Computed values

PBEsol on r²SCAN+rVV10 geometries run on a free-standing (110) film of 5 cation layers cut from cubic (Fm-3m) ZrO2, bare, held to its symmetry (remark: not checked against measurements) finished: energy of the parent bulk crystal relative to the bulk monoclinic (P21/c) phase = 143.3 meV per cation
HSE06 on r²SCAN+rVV10 geometries run on free-standing (011) slab of nonpolar orthorhombic (Pbcn) Hf0.5Zr0.5O2 with 5 cation layers, indexed on a 4.9 × 5.7 × 5.2 Å cell, Hf and Zr in alternate planes, bare (remark: not checked against measurements) finished: energy of the parent bulk crystal relative to the bulk monoclinic (P21/c) phase = 84.1 meV per cation
r²SCAN on r²SCAN+rVV10 geometries run on unsupported (001) nanosheet comprising 6 cationic layers of orthorhombic Pca21-HfO2, polar axis c, with 1 HCl taken up on each face per 26 Å² cell, faces named by its polarization as cut (remark: not checked against measurements) finished: energy of the parent bulk crystal relative to the bulk monoclinic (P21/c) phase = 61.7 meV per cation